DFT results

## (010) BiLaO2Se surface in P2_1/m, #11, t_film = 8.1 Å
DFT (PBEsol) results
calculated E_g: 2.2 eV

## FeRu2V5 in I4/mmm, #139
HISS results
calculated E_g: 0.0 eV

## Cu2Ca3O4Br2 in I4/mmm, #139, 2D sheet, 1L nanosheet
PBEsol+DMFT results
calculated E_g: 0.0 eV

## KNaRu2O6 in C2/c
HISS results
remark: not the ground state
calculated E_g: 3.2 eV

## Sn2SrRb2Se4 in C2/m, #12
r2SCAN meta-GGA results
calculated E_g: 1.0 eV

## NiNbAs, thin (100)-oriented layer, thickness of about 9 Å, with substitution of the outermost As by Ge
MS1 results
calculated E_g: 0.0 eV

## CrMo8W2 in C2/m, #12
HSE12 results
calculated E_g: 0.0 eV

## SnPb3O6 in R-3, #148
HSE06 hybrid DFT results
calculated E_g: 1.7 eV

## (100) Ni3BaP2 surface in C2/m, #12, t_film = 19.8 Å
HSE06 hybrid DFT results
calculated E_g: 0.0 eV

## LaO2 in Amm2, #38
HISS results
calculated E_g: 5.0 eV

## (10-10) Zn6NiIrBa2 surface in R-3m, #166, t_film = 7.6 Å
HISS results
calculated E_g: 0.0 eV

## (100) In3Rh7 surface in C2/m, #12, t_film = 13.7 Å
DFT (PBEsol) results
calculated E_g: 0.0 eV